## Sr2Al3O6 (space group I-43m), (321) surface
r²SCAN results
remark: may be polar
surface energy γ: 1.16 J m-2

## hexagonal PtCa₂Si₃ (space group P6/mmm, hexagonal)
r²SCAN results
mean energy for a set of vacant lattice sites: 2.05 eV

## Mg5Zn3Ta4O18 (space group P3)
HSE results
computed bandgap: 5.43 eV

## triclinic In₁₁GdGe₆Te₃₅Se (space group P1, triclinic)
r2SCAN+rVV10 results
remark: the magnetic order is undecided
largest atomic magnetic moment: 6.98 μB
magnetisation μ0M: 0.04 T
min(E_non-FM) − EFM: 0.0 meV per magnetic atom

## Hf9W4S (space group P63/mmc)
HSE results
computed bandgap: 0.00 eV

## monoclinic Tc₂Zr₂C₃ (space group C2/m, monoclinic)
r²SCAN results
volumetric mass density: 7.70 g/cm^3
energy relative to competing phases: 19 meV per atom
cohesive energy per atom: 7.27 eV/atom
density of states at the Fermi energy: 0.26 per eV per atom

## rhombohedral Sn₂MgLi₂Se₄ (space group R3m, rhombohedral)
r2SCAN+rVV10 results
E_form: -0.95 eV/atom

## Sc2N (space group R-3m), interstitial He
r²SCAN results
Eb of one added He atom: -1.86 eV
relaxation volume Ω_rel of an interstitial helium atom: 4.7 Å^3
change in total magnetic moment of the cell on adding one He atom: 0.00 μB

## Tm3CuGeS7 (space group P63)
derived from HSE06, and from the study of doping limits (r2SCAN, against HSE06's band edges) results
width of the Fermi-level window between the doping limits: 1.07 eV

## orthorhombic NiFeP (space group Pnma, orthorhombic)
r²SCAN results
incompressibility: 160 GPa

## monoclinic Ba₃PO₂N₂H (space group P2₁/c, monoclinic), (1 1 0) surface
HSE06, as a correction to r2SCAN results
remark: about 0.7 eV less on a face of like energy
electron affinity χ calculated with HSE06: -0.55 eV
ionisation energy (IE) of the most stable crystal face calculated with HSE06: 3.12 eV

## hexagonal InScS₂ (space group P6₃/mmc, hexagonal)
r²SCAN results
incompressibility: 52 GPa

## rhombohedral Bi₃Pd (space group R3̄m, rhombohedral)
r²SCAN results
shear modulus: 7 GPa
Young modulus: 19 GPa

## orthorhombic Rb₂O₂ (rubidium peroxide) (space group Immm, orthorhombic)
r²SCAN results
E_form: -1.13 eV/atom
experimental value: formation enthalpy -472 kJ/mol (298 K)

## monoclinic Sc₂O₂Te (space group P2₁/m, monoclinic)
r²SCAN results
Eb (hydrogenic donor): 43.7 meV
aB* of a hydrogen-like donor: 8.3 Å
total (electronic + ionic) dielectric constant ε0 for screening of a point charge: 20.0

## monoclinic ZnLa₄Li₃SbO₄Te₃ (space group Cm, monoclinic)
HSE results
computed bandgap: 2.19 eV

## Ti7Cl16 (space group P21/c)
r2SCAN+U results
E_form: -1.87 eV/atom

## Mn3CoAs3 (space group Pnma), (012) surface
r²SCAN results
E_vac − EF: 4.28 eV

## tetragonal BeCa₂Sb₂ (space group I4̄2d, tetragonal)
HSE results
computed bandgap: 0.74 eV

## monoclinic Hg₂Ag₃Sc (space group C2/m, monoclinic), (0 0 1) surface
r²SCAN results
E_vac − EF: 3.91 eV

## tetragonal Ti₂Sr₅O₉ (space group I4/mmm, tetragonal)
r2SCAN+U results
area-averaged γ of the equilibrium crystal shape (ECS): 0.85 J m-2
surface area fraction of the dominant form on the equilibrium crystal shape: 43 %
ECS flatness: 1.15
equilibrium crystal shape (ECS) elongation: 1
sphericity of the equilibrium crystal shape: 0.85
5 nm particle formation energy: -3.195 eV/atom

## AlTi4Ge2AsO16 (space group Pmma), against: water
G0W0@r2SCAN results
one-shot GW band gap: 3.17 eV

## monoclinic La₁₂OCl₃₄ (space group Pm, monoclinic)
r²SCAN results
shear modulus: 16 GPa
Young modulus: 41 GPa

## LiSr4AgAs2Te2 (space group Pmmn), (103) surface
r2SCAN+rVV10 results
surface energy γ: 0.81 J m-2

## cubic barium titanate (space group Pm3̄m, cubic), (2 1 1) surface
r2SCAN+rVV10 results
surface energy γ: 1.20 J m-2

## Ni3MnO5 (space group C2/m)
r2SCAN+U results
volumetric mass density: 5.82 g/cm^3
energy relative to competing phases: 40 meV per atom

## rhombohedral Al₄Zr₂C₅ (space group R3̄m, rhombohedral)
r²SCAN results
E_form: -0.50 eV/atom

## monoclinic Pt₂Ni₇ (space group C2/m, monoclinic)
r²SCAN results
volume per atom: 11.8 Å^3/atom

## triclinic Mo₂AlCuO₈ (space group P1̄, triclinic), (0 1 1) surface
r²SCAN results
surface energy γ: 0.33 J m-2

## rhombohedral Zr₇LaKO₁₆ (space group R3, rhombohedral)
r²SCAN results
volume per atom: 12.8 Å^3/atom

## YCuO3 (space group P63/mmc)
r2SCAN+U results
computed bandgap: 0.00 eV

## orthorhombic Ba₃OTe₂ (space group Pnma, orthorhombic)
r2SCAN+rVV10 results
shear modulus: 18 GPa
Young modulus: 45 GPa